Calculated properties

DFT-r2SCAN gives monoclinic Ge3Si3N8 in C2, #5 a computed smallest direct gap of 3.628 eV.
HSEsol predicts that tetragonal PbTi2SnO6 in P4mm, #99 has a computed smallest direct gap of 2.985 eV.
DFT-r2SCAN predicts that trigonal Zn2SSe in P3m1, #156 has a computed smallest direct gap of 2.086 eV.
DFT (LDA) predicts that Cd2InGaO5 in P63/mmc (remark: doubtful: the gap is so narrow that the bands may be crossed or inverted) has a computed smallest direct gap of 0.114 eV.